Calculated properties

PBEsol on HSE06 geometries run on Si (silicon), Ge_i, charge +1, spin 1/2, about C3v symmetry, nucleus: Si with 4 Si at 2.36 Å, 6.75 Å from the atom with the most spin (remark: this charge is never the stable one; probably depends on the cell's size; the isotropic part lacks core polarization) finished: isotropic ²⁹Si hyperfine coupling a = -15.7 MHz, axial ²⁹Si hyperfine coupling b (A∥ = a + 2b) = -0.34 MHz